Simulation summary

Within r2SCAN+rVV10, t-phase Hf0.5Zr0.5O2 (P42/nmc) with 18.8% Nd (cation-site basis) and 4.69% compensating O vacancies (O-site basis) (σ = 0, single SQS configuration, Hf13Zr13Nd6O61) (remark: this method missed its lab check; the polar phase is strongly distorted; the tetragonal cell is distorted, and is tetragonal only on average; nearer to cubic than to tetragonal) is found to have an E − E_Pca2_1 of -52.8 meV per formula unit.
Within HSE06-D3(BJ)//r2SCAN+rVV10, the reaction BH2* → BH* + H* (decomposition of an adsorbed fragment; the group's H moves to a surface Si atom that is three or more bonds from its site, and its B atom bonds to a surface Si atom that is two bonds from its site) at the two atoms of one dimer (Si-BH2 and Si-H) on otherwise clean Si(001)-2×1 under −1.5% in-plane strain (A = 2.29 nm² per surface cell) (remark: not checked against measurements; the initial surface has a lower form; the surface rearranged as it relaxed) is found to have a ΔE to the best-site product found of -1.03 eV.
Within detailed balance with unit sticking on rev-vdW-DF2, HCl* on the Si-terminated hexagonal MoSi2(10-11) surface (remark: this method missed its lab check on binding energies; some starts fell apart, so it may be short-lived) is found to have a log10(k_des/s⁻¹) at 200 °C of 11.6, a log10(k_des/s⁻¹) at 300 °C of 11.9 and a log10(k_des/s⁻¹) at 400 °C of 12.1.
Within r2SCAN on r2SCAN+rVV10 geometries, a C atom (bonded to H and 2 C) of intact adsorbed acetylacetone (enol) on hydroxylated (-111) surface of monoclinic HfO2 with 2.3 terminal and 2.3 bridging OH groups per nm² (areal coverage of 0.76 per square nanometer) (remark: at best metastable, as a reacted form is lower; a bond of the surface opens) is found to have a Bader charge on C in the ground state of 0.03 e, a Bader charge on C in the core-hole state, including the charge of the hole of -1.19 e and a ΔN_Bader of the adsorbate (core-hole state minus ground state, overestimates charge transfer) of 0.22.
Within transition-state theory on optB88-vdW//r2SCAN+rVV10, the reaction Ru(tmm)(CO)3 → Ru(tmm)(CO)2* + CO (Ru(tmm)(CO)3 = tricarbonyl(trimethylenemethane)ruthenium) at a full inhibitor layer of 3-hexyne (bound by hexyne + H* → C6H11*; 2.7 per nm²) on a-TiO2 with a surface OH coverage of 4.1 per nm² (1.46 nm² supercell, gas pressure 10 Pa) (remark: not checked against measurements; no saddle was found; one patch of a glass that a learned potential made; the products lie above the transition state; with estimated vibrations) is found to have a log₁₀ of the net reaction rate per surface site (s⁻¹) at 150 °C, side reactions ignored of -21.6, a log₁₀ of the net reaction rate per surface site (s⁻¹) at 250 °C, side reactions ignored of -17.4 and a log₁₀ of the net reaction rate per surface site (s⁻¹) at 350 °C, side reactions ignored of -14.6.
an isolated pair of neutral Si and Bi atoms (lowest electronic state found, relative to the separate atoms) was studied in scalar-relativistic r2SCAN (remark: not checked against measurements), where its potential energy of interaction with the atoms 0.25 Å apart equals 10799.8 eV, its potential energy of interaction with the atoms 0.3 Å apart equals 6952.0 eV, its potential energy of interaction with the atoms 0.35 Å apart equals 4707.4 eV, its potential energy of interaction with the atoms 0.4 Å apart equals 3295.1 eV, its potential energy of interaction with the atoms 0.45 Å apart equals 2357.0 eV and its potential energy of interaction with the atoms 0.5 Å apart equals 1722.5 eV.
Within optB88-vdW//rev-vdW-DF2, the surface reaction AlHI2_ads → AlHI_ads + I_ads on Al3Sc(111), Al/Sc termination (remark: the same calculation in rev-vdW-DF2 missed its lab check) is found to have a barrier height from the adsorbed reactant to the transition state of 0.11 eV and an energy of the activated complex relative to the reactant in the gas phase of -2.11 eV.
Within PBEsol ΔSCF on r2SCAN+rVV10 geometries, an N atom (in C4H14N3Ti; bonded to 2 H and Ti; donating an H bond to N) of the adsorbed product of the step N-Ti(NMe2)3* + NH3 → N-Ti(NH2)(NMe2)2* + HNMe2 (earlier: Ti(NMe2)4 binds at N-H and loses NMe2 as HNMe2) on β-Si3N4(0001) (6.0 NH2/nm², 6.0 NH/nm²) (areal coverage of 0.67 per square nanometer) (remark: not checked against measurements; the product may have lower forms) is found to have an E_B(N 1s) − E_B(N 1s of N bonded to 3 H in gas-phase NH3) of -3.87 eV.
Within CCSD(T)//ωB97X-D3(BJ) (ωB97X-V for some structures), the gas-phase silylation MoCl4 + SiH2Cl2 → Mo(SiHCl2)Cl3 + HCl (remark: not checked against measurements; its basis overbinds saddles with such heavy atoms, so the barrier is probably too low) is found to have a 298 K activation enthalpy for the triplet channel measured from the separated-reactant asymptote of 140.9 kJ mol⁻¹.
Within r2SCAN+rVV10, MeSO3H adsorbed on Si0.5Ge0.5(100)-(2×1), with one H on each dimer atom (intact molecule, surface coverage 0.82 nm^-2) (remark: not checked against measurements; one random arrangement of the alloy) is found to have an adsorption energy (negative if bound) of -0.45 eV.
Within r2SCAN+rVV10//rev-vdW-DF2, Al(CH3)3 adsorbed on Al/Ni-terminated NiAl(110) precovered with 1.2 iPr-amd per nm² (1.64 nm² cell, iPr-amd: N,N'-diisopropylacetamidinate) (remark: the same calculation in rev-vdW-DF2 missed its lab check on clean surfaces) is found to have an adsorption energy E_ads (negative = bound) of -0.75 eV.
gaseous SiMe2(NH2) (name: amidodimethylsilicon) was studied in ωB97X-D3(BJ), where its ZPVE equals 2.716 eV.
Within scalar-relativistic LDA, an isolated system of one neutral manganese atom and one neutral cesium atom (pair energy minus the sum of the isolated-atom energies, lowest state found) (remark: not checked against measurements) is found to have a potential energy of interaction with the atoms 1.3 Å apart of 43.91 eV, a potential energy of interaction with the atoms 1.4 Å apart of 28.45 eV, a potential energy of interaction with the atoms 1.5 Å apart of 18.37 eV, a potential energy of interaction with the atoms 1.6 Å apart of 11.78 eV, a potential energy of interaction with the atoms 1.8 Å apart of 4.794 eV and a potential energy of interaction with the atoms 2 Å apart of 2.067 eV.
the [InCl4(H2O)2]⁻ anion in water (geometry: distorted octahedral, multiplicity: 1) was studied in ωB97M-V/SMD//B3LYP-D4 with no outer waters, where its minimum In–Cl Wiberg bond order equals 0.58, its highest indium–chlorine Wiberg bond order equals 0.61 and its In–OH₂ bond order (Wiberg) equals 0.20.
Within ωB97M(2)//PBE0-D3(BJ), the gas-phase reaction Mo(CH2CHCH2)4 → Mo(CH2CHCH2)2 + CH2CHCH2CH2CHCH2 (remark: the same calculation in ωB97M-V missed its lab check on main-group barriers; the saddle lies below the separated products; the products need a change of spin) is found to have a ΔH‡_298 (single step) of 135.8 kJ mol⁻¹.
Within CCSD(T)//ωB97X-D3(BJ), the gas-phase protolysis InF3 + CH3OH → In(CH3O)F2 + HF is found to have a reaction enthalpy ΔH_r (298 K) of 16.6 kJ mol⁻¹.
Within LAK on r2SCAN geometries, an O atom (bonded to 2 In and 2 Zn at 1.89 to 2.38 Å) in low-density amorphous InGaZnO4 (5.53 g/cm³) (melt-quench model no. 1, without defects) (remark: such values missed their lab check; a learned potential made the glass; the sign means little, as η is near 1) is found to have a ¹⁷O quadrupolar coupling constant C_Q of -2.01 MHz.
[Al(H2O)6]³⁺ + NCS⁻ ⇌ [Al(NCS)(H2O)5]²⁺ + H2O in water (ligand, in any protonation state: thiocyanate) was studied in r2SCAN-D4/SMD//B3LYP-D4 with no outer waters (remark: the same calculation in ωB97M-V/SMD missed its lab check; the method's mean absolute error on like measurements is 8.8 log units), where its log K for binding at 25 °C equals 8.6.
Within LDA on r2SCAN+rVV10 geometries, a short-circuited Ir(110)/wurtzite AlN(0001)/Ir(110) capacitor (idealized single-domain stack with sharp interfaces, film of 8 cation planes, its in-plane lattice imposed on cubic close-packed Ir) (remark: the same calculation in r2SCAN+rVV10 missed its lab check; includes any change in the interface's bonding) is found to have an electron barrier with polarization pointing away from the electrode minus that with it pointing toward the electrode of 0.49 eV.
The reaction O-Hf(OEt)3* → O-HfH(OEt)2* + MeCH=O (β-hydride elimination; following O-H* + Hf(OEt)4 → O-Hf(OEt)3* + EtOH; the grafted Hf is bonded to one O and one OH of the surface) on α-cristobalite SiO2(101) surface with a single-silanol density of 4.9 nm⁻² (A = 1.63 nm² per surface cell) was studied in r2SCAN+rVV10 (remark: not checked against measurements), where its ΔE to the non-interacting products (reaction energy) equals 2.88 eV, its reaction energy to the adsorbed products, before desorption equals 1.93 eV and its product desorption energy equals 0.95 eV.
the gas-phase dissociation GaCl(OiPr) → GaCl + OiPr was studied in PBE0-D3(BJ)//ωB97X-D3(BJ) (remark: not checked against measurements), where its bond dissociation energy (BDE) at 0 K equals 1.50 eV.
The reaction [C5H7O2]* + MoCp2H2 → H* + [C5H7O2]MoH(C5H5)2* (MoCp2H2 = bis(cyclopentadienyl)dihydridomolybdenum) at a full inhibitor layer of acetylacetone (enol) (bound by Hacac → C5H7O2* + ½ H2; 2.7 per nm²) on bare W(110) slab (1.48 nm² supercell, gas pressure 10 Pa) was studied in transition-state theory on optB88-vdW//r2SCAN+rVV10 (remark: not checked against measurements; from a constrained structure, not a true saddle; with estimated vibrations), where its lg(k/s⁻¹) for the reaction starting from the adsorbed state, 250 °C equals -40.1.
an isolated system of one neutral potassium atom and one neutral osmium atom (minimum-energy electronic state among those found) was studied in scalar-relativistic r2SCAN, where its energy of the next electron configuration found above the lowest at 2.2 Å separation equals 0.26 eV and its energy of the next electron configuration found above the lowest at 2.4 Å separation equals 0.23 eV.
A Cl atom (bonded to Ta, and to Mo of the surface; one of 2 alike) of intact adsorbed TaCl5 on Mo(110) (clean surface) (areal coverage of 0.89 per square nanometer) was studied in PBEsol ΔSCF on r2SCAN+rVV10 geometries (remark: not checked against measurements; at best metastable, as a reacted form is lower), where its Cl 2p3/2 binding energy plus the adsorbate-free surface's work function, minus the 2p3/2 binding energy of Cl bonded to Ta in gaseous TaCl5 at 2.32 Å from its heavy neighbor equals -1.90 eV.
B occupying an interstitial site at the coincidence boundary between Al3Sc(111) and Ti-terminated TiN(111) (solute coverage 1 atom per 0.87 nm², 1:4 coincidence cell, 0° rotation, TiN strained -3.4% and -3.4%) was studied in RPBE (remark: not checked against measurements; an idealized interface, with no sites tried inside the TiN), where its E_seg at the most stable site, relative to a bulk Al3Sc interstitial site (negative = bound) equals -0.41 eV.
Within scalar-relativistic Hartree-Fock, an isolated pair of neutral Ge and Sb atoms (lowest electronic state found, classical scattering by the repulsive part of the potential, by centre-of-mass energy) (remark: not checked against measurements) is found to have an elastic momentum-transfer cross section Q_m at 100 eV of 4.66 Å², an elastic momentum-transfer cross section Q_m at 300 eV of 2.97 Å², an elastic momentum-transfer cross section Q_m at 1000 eV of 1.67 Å² and an elastic momentum-transfer cross section Q_m at 3000 eV of 0.868 Å².
Isopropoxodimethylaluminium adsorbed on a full inhibitor layer of acetic acid (bound by AcOH + OH* → C2H3O2* + H2O; 5.4 per nm²), less one molecule per cell, on a-Al2O3 with a surface OH coverage of 7.2 per nm² (A = 1.11 nm² per cell) was studied in HSE06-D3(BJ)//r2SCAN+rVV10 (remark: not checked against measurements; one patch of a glass that a learned potential made; the reference layer relaxed to a lower form; the slab has a lower form), where its molecular E_ads, negative for exothermic adsorption equals -1.62 eV.
The initial uptake of tricarbonyl(trimethylenemethane)ruthenium after the inhibitor butylamine (100 Pa; a full layer wherever it stays) on clean Ru(0001) vs. methylated amorphous SiO2 as a proxy for SiOCH, with Si-CH3 and OH densities of 2.8 and 1.4 nm⁻² (at 10 Pa precursor) was studied in transition-state theory on optB88-vdW//r2SCAN+rVV10 (no better than guessing on published processes) (remark: r2SCAN+rVV10 missed its lab check on sticking probabilities; first steps on ideal surfaces, not a film's selectivity; one patch of a glass that a learned potential made; the slab may have a lower form; this approach missed its lab check on selectivity; uptake on Ru(0001) is rough; uptake on SiOCH may be too low), where its log10 of the ratio of the uptake rate on Ru(0001) to that on SiOCH at 150 °C equals 4.4.
the intermediate in the aqueous cleavage of the Si-O bond of Si(OH)3-OSiF3 (a cluster model of SiO2) by acid hydrolysis with H3O⁺ (3 further explicit waters, etchant at 1 mol/L, associative path; at this point: adduct) was studied in ωB97M-V/SMD//B3LYP-D4, where its Si(central)–O(leaving) Wiberg index equals 0.55, its IAO net charge q(Si) of the central atom equals 1.91 e and its IAO charge on the leaving O equals -1.03 e.
Within CCSD(T) with measured sublimation enthalpies, the reaction Ir(CH2CHCHCH2)Cp(g) + 9 NH3(g) → Ir(s) + 9 HCN(g) + 29/2 H2(g) is found to have an enthalpy change of the reaction at 298 K of 13.94 eV.
the aqueous ligand substitution [AuCl(H2O)] + Cl⁻ → [AuCl2]⁻ + H2O was studied in r2SCAN-D4/SMD//B3LYP-D4 with no outer waters (remark: the same calculation in ωB97M-V/SMD missed its lab check; the method's mean absolute error on like measurements is 8.8 log units), where its log K for binding at 25 °C equals 15.2.
Within r2SCAN+rVV10, antipolar HfO2 (orthorhombic, Pbca, No. 61) with cation-site occupancies of 6.25% La and 6.25% Y and a compensating O-site vacancy fraction of 3.12% (σ = 0, single SQS configuration, Hf28La2Y2O62) is found to have a Q_Bader(La), mean of 2.14 e, a Q_Bader(Hf), mean of 2.72 e, a Q_Bader(Y), mean of 2.25 e and a Q_Bader(O), mean of -1.37 e.